Formula, Symmetry, Case, Method, Remark, Result
amorphous TaB2, -, without spin, r²SCAN, "not checked against measurements; a learned potential made the glass; rough, from one cell", bulk modulus 250 GPa
Ta2C (ditantalum carbide), "P-3m1, #164", -, r²SCAN, -, "bulk modulus B (uniform strain, no internal relaxation) 289 GPa"
TiC (titanium(IV) carbide), "Fm-3m, #225", -, r²SCAN, -, "bulk modulus B (uniform strain, no internal relaxation) 262 GPa"
HfN, Fm-3m, -, r²SCAN, -, "bulk modulus B (uniform strain, no internal relaxation) 291 GPa"
TaN (tantalum(III) nitride), "P-62m, #189", -, r²SCAN, -, "bulk modulus B (uniform strain, no internal relaxation) 334 GPa"
Co (cobalt metal), "Fm-3m, #225", FM spin configuration, RPBE, -, "bulk modulus B (uniform strain, no internal relaxation) 189 GPa"
Ir (iridium), "Fm-3m, #225", -, r²SCAN, -, "bulk modulus B (uniform strain, no internal relaxation) 378 GPa"
CoAl (cobalt monoaluminide), "Pm-3m, #221", -, r²SCAN, "run without spin, though r2SCAN would give the crystal moments", "bulk modulus B (uniform strain, no internal relaxation) 198 GPa"
amorphous Ti47N33O20, -, without spin, r²SCAN, "not checked against measurements; a learned potential made the glass; rough, from one cell", bulk modulus 180 GPa
amorphous-phase Ir45Ta55, -, NM calculation, r²SCAN, "not checked against measurements; a learned potential made the glass; rough, from one cell", bulk modulus 260 GPa